Simulation summary

At the PBEsol level, Ti2FeAuCo2Al2 (space group P-4m2) (+0.75% biaxial strain in the (001) plane) shows an electronic density of states near the Fermi level (within about 0.4 eV) of 0.602 states/eV per atom, a highest spin magnetic moment among all atomic sites of 1.035 Bohr magnetons, an E(ε) − E(0) of 1.139 meV per atom and a mean in-plane stress σ_∥ (positive = tensile) of 1.580 GPa.

According to r²SCAN, Ag8In3Au (space group R3m) (remark: doubtful: the k-mesh, or the interpolation on it, may be too coarse) has an electronic density of states near the Fermi level (within about 0.4 eV) of 0.345 states/eV per atom.